DFT results

DFT-r2SCAN gives Nb5Ni2B5 (#63) a calculated VBM–CBM gap of 0.00 eV. Experimentally, Fe3Al (Fm-3m) has a saturation moment per atom of 1.3 μB. DFT-r2SCAN predicts that L12 Fe3Al (Pm-3m) has a magnetic moment per atom of 1.80 μ_B/atom. DFT-r2SCAN predicts that FeCoNiSi2P4 (#2) (remark: the magnetic order is undecided) has a magnetic moment per atom of 0.00 μ_B/atom. r2SCAN+rVV10 predicts that a (10-11)-oriented surface of ZnIn22SnO32 (#160) has a surface energy per unit area of 0.68 J/m^2. DFT-r2SCAN gives Sc5Zr4TiCo5Ni5As10 (#160) a mass density of 6.81 g cm⁻³, a formation energy with respect to competing phases of 40 meV/atom and an E_coh of 5.07 eV/atom. Boltzmann equation in r2SCAN gives CuVF6 (#2) (remark: without scattering by spins) a κ_L,max/κ_L,min at 300 K (r2SCAN, BTE) of 2.98, a lattice thermal conductivity along the least conductive direction at 300 K (BTE, r2SCAN) of 2.04 W/(m K) and a r2SCAN direction-averaged lattice thermal conductivity κ_L at 300 K of 4.08 W/(m K). DFT-r2SCAN predicts that VO2F (#9) has a bulk modulus B_0 of 32 GPa. DFT-r2SCAN gives Si3As4O12 (#5) a pressure derivative of the average refractive index (dn/dP) of 22.50 10⁻³ per GPa, a largest stress-optical coefficient of 31.61 per TPa, a max. AOFM for longitudinal acoustic waves of 38.57 10⁻¹⁵ s³/kg and a Brillouin figure (n⁷p²/ρv)_max of 714.1 10⁻⁹ m² s/kg. DFT-r2SCAN gives RbAuAl2Te4 (C2/c) (temperature: 300) a four-phonon scattering rate of heat-carrying phonons normalized to their total rate at 300 K (Boltzmann equation, r2SCAN functional) of 19.9 % and a phonon mean free path at which the normalized cumulative κ_L reaches 0.5 (BTE with r2SCAN, T = 300 K) of 13.3 nm. Measurements on BP (F-43m) find a thermal conductivity of 540 W/(m K). r2SCAN+rVV10 predicts that BP (#186) (temperature: 300) has a lattice contribution to the thermal conductivity at 300 K, maximized over direction (Boltzmann equation, r2SCAN functional) of 400.99 W/(m K), an average LTC at 300 K excluding isotope scattering, from r2SCAN Boltzmann transport calculations of 383.55 W/(m K), a four-phonon scattering rate of heat-carrying phonons normalized to their total rate at 300 K (Boltzmann equation, r2SCAN functional) of 1.8 %, a phonon mean free path at which the normalized cumulative κ_L reaches 0.5 (BTE with r2SCAN, T = 300 K) of 684.7 nm, a r2SCAN phonon thermal conductivity in the a direction at 300 K from Boltzmann transport theory of 400.99 W/(m K) and a κ_ph(300 K) parallel to b from the Peierls–Boltzmann equation at the r²SCAN level of 400.99 W/(m K). DFT-r2SCAN gives Ca2Ga3Si3O12F (#11) a CB to CB+1 separation ΔE at the CBM k-point of 1.62 eV, a minimum splitting between the top two valence bands near the VBM of 0.00 eV, a smallest principal effective mass of holes of 2.34 m₀, a hole effective mass in the heaviest direction of 34.81 m₀, an absolute VBM offset between spin channels of 0.00 eV and an energy separation to the next band at the valence band maximum of 0.21 eV. r2SCAN+U gives KDy2CuO4 (#164) (remark: 4f moments left out) a magnetic moment per atom of 0.00 μ_B/atom. DFT-r2SCAN predicts that Ru2AlP (P21) has a magnetic moment per atom of 0.00 μ_B/atom. a learned potential, harmonic, on a structure that the potential relaxed and DFT didn't gives (SF3)(BF4) (#186) a lowest Γ-point optical phonon frequency from a machine-learned potential (negative if imaginary) of 14 cm-1, a maximum phonon frequency at Γ from a machine-learned interatomic potential (no NAC) of 1203 cm-1, a MLIP-predicted frequency of the softest cell-doubling mode (negative for an unstable mode) of -3 cm-1 and a phonon ω_max (MLIP) of 1211 cm-1. r2SCAN, for the best-conducting or the mean polarisation gives La3RhAu5In3 (#156) (remark: above a zero of ε1 at 2.74 eV that is too damped to count) a lowest plasmon resonance energy (max-conductivity or avg. polarization) of 11.39 eV. r2SCAN+rVV10 gives a (0001)-oriented surface of NaYZn2Te4 (#164) a surface energy per unit area of 0.47 J/m^2.